{"compound": "CaNi2Si", "space_group": "R-3m", "method": "r2SCAN meta-GGA", "elastic tensor component C11 [GPa]": 221, "elastic tensor component C12 [GPa]": 84.0, "elastic tensor component C13 [GPa]": 32.2, "elastic tensor component C33 [GPa]": 128, "elastic tensor component C44 [GPa]": 19.1, "elastic tensor component C14 [GPa]": 2.3}
{"compound": "MgY₃N", "space_group": "Cmmm", "method": "r2SCAN meta-GGA", "ε′(633 nm)": 5.2, "absorptive part ε2 of the complex permittivity for 633 nm light": 16}
{"compound": "CuSbF6", "space_group": "P-31c", "method": "r2SCAN meta-GGA", "Bader volume averaged over Cu sites [Å^3]": 11.2, "Bader volume averaged over Sb sites [Å^3]": 9.0, "Bader volume averaged over F sites [Å^3]": 15.1}
{"compound": "PuFeTlO₆", "space_group": "C2/c", "method": "r²SCAN+U", "Bader volume averaged over Tl sites [Å^3]": 16.6, "Bader volume averaged over Fe sites [Å^3]": 7.7, "Bader volume averaged over Pu sites [Å^3]": 14.0, "Bader volume averaged over O sites [Å^3]": 13.6}
{"compound": "PbLiI₃", "space_group": "P2₁/m", "method": "r²SCAN+rVV10", "atomic volume [Å^3/atom]": 38.6}
{"compound": "Cr₂Fe₃Si₃O₁₂", "space_group": "Cc", "method": "r²SCAN+U", "elastic tensor component C44 [GPa]": 92.9, "elastic tensor component C55 [GPa]": 68.4, "elastic tensor component C66 [GPa]": 69.1, "elastic tensor component C15 [GPa]": 1.2, "elastic tensor component C25 [GPa]": 0.7, "elastic tensor component C35 [GPa]": 1.5}
{"compound": "Zr4SnGe", "space_group": "P4/mcc", "method": "r2SCAN meta-GGA", "atomic volume [Å^3/atom]": 21.5}
{"compound": "WCe₆O₁₂", "space_group": "R-3", "method": "HSE06 hybrid DFT", "computed smallest direct gap [eV]": 0.81}
{"compound": "C₃₃H₃₃Fe₃MoO₃P₃", "space_group": "R3", "method": "HSE06 hybrid DFT", "computed smallest direct gap [eV]": 4.42, "computed band gap with SOC [eV]": 4.38}
{"compound": "CrSn2Se4", "space_group": "Pbam", "method": "r2SCAN meta-GGA", "nearest-neighbour bond length d(Cr–Se) [angstrom]": 2.54, "nearest-neighbour bond length d(Sn–Se) [angstrom]": 2.71}
{"compound": "GaBiO₃", "space_group": "R3c", "method": "r2SCAN meta-GGA", "B/G": 2.98, "P-wave velocity VP [km/s]": 4.35, "transverse speed of sound [km/s]": 2.09, "Debye sound velocity vD [km/s]": 2.35, "θ_Debye [K]": 305, "κL,min [W/(m·K)]": 0.90}
{"compound": "GaZn₂Pt₉", "space_group": "P4/mmm", "method": "r2SCAN meta-GGA", "reflectivity (450 nm) [%]": 63, "reflectivity (550 nm) [%]": 66, "reflectivity (633 nm) [%]": 57, "reflectivity (650 nm) [%]": 56}
{"compound": "Al₄AgBa₃", "space_group": "Pmmn", "method": "r2SCAN meta-GGA", "Bader volume averaged over Ba sites [Å^3]": 32.0, "Bader volume averaged over Ag sites [Å^3]": 30.5, "Bader volume averaged over Al sites [Å^3]": 32.4}
{"compound": "ZnCa₂As₂", "space_group": "Ibam", "method": "r2SCAN meta-GGA", "elastic tensor component C11 [GPa]": 74.1, "elastic tensor component C12 [GPa]": 50.5, "elastic tensor component C13 [GPa]": 41.6, "elastic tensor component C22 [GPa]": 95.4, "elastic tensor component C23 [GPa]": 31.2, "elastic tensor component C33 [GPa]": 88.9}
{"compound": "La₂OS₂", "space_group": "P2₁/c", "method": "r2SCAN meta-GGA", "effective mass of electrons [mₑ]": 2.00}
{"compound": "In₃Ir₂Sc₃", "space_group": "P-62m", "method": "r2SCAN meta-GGA", "zz component of the Sc electric-field-gradient tensor in its principal axis system [×10²¹ V/m²]": 5.27, "electric field gradient asymmetry η at the scandium nucleus": 0.31, "Sc NQCC (absolute value) [MHz]": 28.0, "Sc NQR frequency ν_NQR (highest line) [MHz]": 5.95, "zz component of the In electric-field-gradient tensor in its principal axis system [×10²¹ V/m²]": -9.92, "electric field gradient asymmetry η at the indium nucleus": 0.80}